First-principles data

When a substitutional Au impurity at the Cd site (Au_{Cd}) (site 1 of 2) in BeCd3Te4 (I-42m) (1 out of 15) is calculated with TASK (remark: doubtful: the moment doesn't fit the electron count, so bands are partly filled on this k-mesh), the net spin magnetization integrated over the cell is 0.743 μ_B and the maximum spin magnetic moment on a single atom is 0.146 μ_B.
When a substitutional Co impurity at the Pd site (Co_{Pd}) in IPdTe (P42/mmc) (1 out of 8) is calculated with HSE06, the near-Fermi-level density of states (DOS, window half-width ≈ 0.4 eV) is 0.151 states/eV per atom.
We ran PBEsol+DMFT on a neutral Ga vacancy (next to 6 Ga, 3 Hf and 3 V) in HfV3Ga2N2 (P3m1) (32-atom cell) and found that its largest screened d-shell local moment in the paramagnetic phase is 0.487 μ_B and its largest unscreened (instantaneous) d-shell local moment is 1.890 μ_B.
We ran MVS on LaFe3B4O12 (R32) (remark: not the ground state) and found that its maximum spin magnetic moment on a single atom is 4.216 μ_B.
In experiments on ZnSe (cubic, F-43m), the electron affinity is 4.09 eV. When a (11-20) slab of zinc selenide (ZnSe) (R3m) (8.0 Å thick layer) is calculated with rMS-RPBEl, the E_vac − E_CBM is 3.31 eV.
We ran r²SCAN on the (110) surface of Ca2AgN (Cmcm) (10.4 Å film) and found that its surface energy γ is 1.07 J/m^2.
When Ti2CoIrAs2 (P-4m2) is calculated with SevenNet-l3i5+D3(BJ) (machine-learned potential), the shear modulus (VRH average) is 43.73 GPa, the aggregate Young's modulus Y (VRH) is 118.8 GPa, the ΔH_mix relative to TiIrAs (F-43m) and TiCoAs (F-43m) is 0.303 meV/atom, the Poisson's ratio from the Hill-averaged bulk and shear moduli is 0.359, the longitudinal sound speed in the polycrystalline material is 4.801 km s⁻¹ and the speed of sound (shear waves, polycrystal) is 2.252 km s⁻¹.
When Cu4MnSe2Te2 (C2) is calculated with r²SCAN, the near-Fermi-level density of states (DOS, window half-width ≈ 0.4 eV) is 0.469 states/eV per atom, the spin polarization near the Fermi level is 30.76 %, the maximum spin magnetic moment on a single atom is 3.950 μ_B and the ΔH_mix relative to Cu4MnSe4 (I-42m) and Cu4MnTe4 (I-42m) is 4.902 meV/atom.
We ran HSEsol on a (110) slab of AgCrSe3Sn (Cmcm) (10.8 Å thick layer) and found that its total magnetic moment per atom is 0.50 μ_B/atom.
We ran PBEsol on ordered Ta0.5Nb1.5C (Pmn21) (remark: without LO-TO splitting) and found that its top zone-centre optical mode is 682 cm-1.
We ran r²SCAN on a substitutional As impurity at the Te site (As_{Te}) (site 1 of 3) in AlBa2Te4 (P21/m) (1 out of 16) (remark: doubtful) and found that its near-Fermi-level density of states (DOS, window half-width ≈ 0.4 eV) is 0.194 states/eV per atom.
We ran r²SCAN on a substitutional In impurity at the Ge site (In_{Ge}) in Ge2N4Si (I41/amd) (1 out of 8) and found that its ΔE_sub is 2.89 eV.
When AsCd4Hg2Mg2Te7 (P1) (far configuration) is calculated with PBEsol, the pair binding energy (negative = bound) is -0.036 eV.
We ran AM05 on a neutral Si vacancy (V_{Si}) (site 1 of 2) in ordered Ba0.5Sr0.5MgSi (P4mm) (supercell size: 24 atoms) and found that its near-Fermi-level density of states (DOS, window half-width ≈ 0.4 eV) is 0.409 states/eV per atom.
We ran HISS on Co5Ag3 (Cmmm) and found that its near-Fermi-level density of states (DOS, window half-width ≈ 0.4 eV) is 0.159 states/eV per atom, its spin polarization near the Fermi level is 27.51 % and its maximum spin magnetic moment on a single atom is 1.994 μ_B.
We ran r²SCAN on a substitutional Co impurity at the Ni site (Co_{Ni}) in Hf2Ni4Sb4Zr (I-42m) (1 out of 16) and found that its unit cell dimension a is 6.054 Å, its cell parameter along the c axis is 11.95 Å, its ⟨d⟩ from the doped site to its 7 NNs is 2.624 Å and its volumetric strain based on volume per atom is 0.055 %.
We ran r²SCAN+SOC on Cu2Ni2Ru (R-3m) and found that its near-Fermi-level density of states (DOS, window half-width ≈ 0.2 eV) is 0.809 states/eV per atom.
We ran LDA on a (100) slab of NiPd2 (C2/m) (9.8 Å thick layer) and found that its near-Fermi-level density of states (DOS, window half-width ≈ 0.2 eV) is 1.748 states/eV per atom, its spin polarization near the Fermi level is -59.64 % and its maximum spin magnetic moment on a single atom is 0.894 μ_B.
When Y4Sc4CdIn23 (I4/mmm) is calculated with LDA, the near-Fermi-level density of states (DOS, window half-width ≈ 0.4 eV) is 0.447 states/eV per atom.
When a neutral Sc vacancy (V_{Sc}) in Cu3ScY2 (P4/mmm) (24-atom supercell, elemental reference states) is calculated with PET-OMat-S (machine-learned potential), the formation energy E_f is 2.36 eV.
When a (110) slab of CoRu4Ta2Ti3 (P4mm) (6.4 Å thick layer) is calculated with r²SCAN, the near-Fermi-level density of states (DOS, window half-width ≈ 0.2 eV) is 0.742 states/eV per atom.
We ran BEEF-vdW on ordered Si2Se0.25S0.75 (Cm) and found that its average electron effective mass is 0.33 m_e.
When a neutral Ga vacancy (V_{Ga}) in Ag2BaGaGe (P4/nmm) (30-atom supercell, elemental reference states) is calculated with HSE06 (remark: doubtful: it includes the strain energy of another functional's geometry), the formation energy E_f is 0.76 eV.
We ran MS0 on a neutral Al vacancy (4-fold site) in Sr2Pt4CuAl3 (P-4m2) (30-atom cell) and found that its near-Fermi-level density of states (DOS, window half-width ≈ 0.4 eV) is 0.398 states/eV per atom.
We ran PBEsol on ordered Al0.5Ga0.5SbO4 (Cm) and found that its average electron effective mass is 0.28 m_e.
When ordered MoSe0.5S0.25Te1.25 (Cm) is calculated with rev-vdW-DF2, the volume is 23.4 Å³ per atom.
When Au3Pt5Ti (Imm2) is calculated with r²SCAN+SOC, the near-Fermi-level density of states (DOS, window half-width ≈ 0.4 eV) is 0.554 states/eV per atom.
When Si substituting for Ga (site 5 of 7) in Ga7As3Sb4 (Cm) (1 in 21) is calculated with HSE06, the calculated E_LUMO − E_HOMO is 0.000 eV.
When a substitutional Cl impurity at the F site (Cl_{F}) in BrFSn (P21/m) (1 out of 12) is calculated with HSE06, the calculated max. energy gap near EF is 3.457 eV and the calculated E_LUMO − E_HOMO is 3.457 eV.
We ran r²SCAN+D3(BJ) on Ag2F5Zn (Cmcm) and found that its ΔEf is -1.65 eV atom⁻¹.
When Fe5Mn2 (P-1) is calculated with GAM, the near-Fermi-level density of states (DOS, window half-width ≈ 0.4 eV) is 1.026 states/eV per atom, the spin polarization near the Fermi level is -69.38 % and the maximum spin magnetic moment on a single atom is 3.583 μ_B.
When Cu4Pt (I4/m) is calculated with MEAM (force field), the minimum optical phonon frequency ω_min at the Γ point (imaginary modes negative) is 132.5 cm-1.